With HSE06, we obtain for a S-on-O substitution in monoclinic hafnium(IV) oxide (P2_1/c) (most stable configuration of each charge state) (remark: not checked against measurements) a lowest principal value of the elastic dipole (positive if it expands the crystal) (charge 0) of -3.1 eV, a middle principal value of the elastic dipole (positive if it expands the crystal) (charge 0) of 7.8 eV and a highest principal value of the elastic dipole (positive if it expands the crystal) (charge 0) of 23.3 eV.